{"compound": "SiGe7", "space_group": "P-42m", "system": "neutral Ge vacancy (site 1 of 3), under -1.5% of biaxial strain in the (001) plane, 32-atom cell, Ge-rich", "method": "SevenNet-0 (machine-learned potential)", "defect formation energy [eV]": 1.23}
{"compound": "ferroelectric LiTaO₃", "space_group": "R3c, rhombohedral", "system": "Oᵢ[0] defect, pure-element reservoirs, 40-atom supercell", "method": "optB88-vdW", "remark": "doubtful: it includes the strain energy of another functional's geometry", "defect formation energy [eV]": 1.26}
{"compound": "ordered Ga₀.₅Al₀.₅P", "space_group": "P4̄m2, tetragonal", "system": "P_{Al}[0] defect, pure-element reservoirs, 32-atom supercell", "method": "r²SCAN", "remark": "doubtful: it includes the strain energy of another functional's geometry", "defect formation energy [eV]": 3.69}
{"compound": "HgZnSeSO₈", "space_group": "Pm, monoclinic", "system": "V_{O}[0] defect (site 3 of 6), pure-element reservoirs, 24-atom supercell", "method": "DFT-LDA", "remark": "doubtful: it includes the strain energy of another functional's geometry", "defect formation energy [eV]": 2.87}
{"compound": "zinc-blende CdSe", "space_group": "F-43m", "system": "neutral Se vacancy, 32-atom cell, Se-rich", "method": "MACE-MPA-0 (machine-learned potential)", "defect formation energy [eV]": 2.81}
{"compound": "WIrO₄", "space_group": "I4₁md, tetragonal", "system": "V_{Ir}[0] defect, pure-element reservoirs, 24-atom supercell", "method": "r²SCAN", "defect formation energy [eV]": -1.87}
{"compound": "ordered Ge₀.₅Si₂.₅N₄", "space_group": "Pm, monoclinic", "system": "V_{Si}[0] defect (site 4 of 5), pure-element reservoirs, 28-atom supercell", "method": "PW91", "remark": "doubtful: it includes the strain energy of another functional's geometry", "defect formation energy [eV]": 10.84}
{"compound": "ordered Sn₀.₁Si₀.₄Ge₀.₅", "space_group": "Cm, monoclinic", "system": "V_{Ge}[0] defect (site 3 of 5), pure-element reservoirs, 30-atom supercell", "method": "LAK", "remark": "doubtful: it includes the strain energy of another functional's geometry", "defect formation energy [eV]": 1.47}
{"compound": "NiAl7", "space_group": "C2/m", "system": "neutral H interstitial, 32-atom cell, from the pure elements", "method": "DFT-LDA", "remark": "doubtful: it includes the strain energy of another functional's geometry", "defect formation energy [eV]": 0.18}
{"compound": "InAl₅N₆", "space_group": "P3m1, trigonal", "system": "Al_{In}[0] defect, pure-element reservoirs, 48-atom supercell", "method": "PET-OMat-S+D3(BJ) (machine-learned potential)", "defect formation energy [eV]": -3.80}
{"compound": "B3 BeSe", "system": "V_{Se}[0] defect, 54-atom simulation cell, Be-rich chemical potentials", "method": "DFT-LDA", "remark": "doubtful: it includes the strain energy of another functional's geometry", "defect formation energy [eV]": 3.45}
{"compound": "BiSb₅Se₃Te₆", "space_group": "Cm, monoclinic", "system": "Cuᵢ[0] defect, pure-element reservoirs, 45-atom supercell", "method": "PBEsol+D3(BJ)", "remark": "doubtful: it includes the strain energy of another functional's geometry", "defect formation energy [eV]": 0.79}